* tantalum pentoxide in Cm: r2SCAN average electron effective mass 2.32 mₑ
* Zn6Cd2S5Se3 in P3m1, +1.5% biaxial strain in (11-20), no Poisson relaxation: PBEsol average electron effective mass 0.11 mₑ
* PbSnO2 in Cmc21, (001) biaxial strain, ε = +4.5%: r2SCAN average electron effective mass 0.29 mₑ
* TaNbO5 in P2/m, +2.25% biaxial strain in the (001) plane: GLLB-SC average electron effective mass 1.59 mₑ
* fluorite titanium dioxide in Fm-3m: LDA average electron effective mass 0.63 mₑ; vs measured: TiO2 (anatase, I41/amd): electron mass 1 m_e (single crystal)
* LiPF6 in R-3, +3% biaxial strain in the (0001) plane, other dimensions held: PBE average electron effective mass 0.83 mₑ
* periclase (magnesium oxide): r2SCAN average electron effective mass 0.35 mₑ
* Al4ZnMgO8 in F-43m: PBEsol average electron effective mass 0.36 mₑ